{"formula": "TiO2 (anatase, 8 f.u.) with Ti partially replaced by 1 Ga and 1 V", "case": "lowest arrangement found, stress-free, space group P-42m, the ideal anatase cell's axes a ≤ b", "xc": "PBEsol on r2SCAN+rVV10 geometries", "remark": "not checked against measurements", "a-axis Born effective charge averaged over the V atoms [e]": 6.47, "mean Born effective charge Z*bb of V [e]": 6.47, "site-averaged BEC of V along c [e]": 6.32, "a-axis Born effective charge averaged over the O atoms [e]": -3.13, "mean Born effective charge Z*bb of O [e]": -3.13, "site-averaged BEC of O along c [e]": -2.79}
{"formula": "TiO2 (anatase, 8 f.u.) with Ti partially replaced by 1 In and 1 V", "case": "lowest arrangement found, stress-free, space group Cmm2, the ideal anatase cell's axes a ≤ b", "xc": "PBEsol on r2SCAN+rVV10 geometries", "remark": "not checked against measurements", "a-axis Born effective charge averaged over the V atoms [e]": 4.48, "mean Born effective charge Z*bb of V [e]": 6.28, "site-averaged BEC of V along c [e]": 4.96, "a-axis Born effective charge averaged over the O atoms [e]": -3.17, "mean Born effective charge Z*bb of O [e]": -2.98, "site-averaged BEC of O along c [e]": -2.51}